Simulation summary

[r²SCAN] PtAl (P213), free-standing 2.93 nm thick (100) film, 24 atomic layers, both faces Al/Pt-terminated and cut 0.92 Å above the next Al/Pt layer: relaxed interlayer spacing (layers 1 and 2 from the top) = 0.731 Å, relaxed interlayer spacing (layers 2 and 3 from the top) = 1.616 Å, relaxed interlayer spacing (layers 3 and 4 from the top) = 0.859 Å
[r²SCAN] Cu (Fm-3m), freestanding 1.14-nm-thick (110)-oriented thin film, 9-atomic-layer-thick film: relaxed interlayer spacing (layers 1 and 2 from the top) = 1.138 Å, relaxed interlayer spacing (layers 2 and 3 from the top) = 1.315 Å, relaxed interlayer spacing (layers 3 and 4 from the top) = 1.255 Å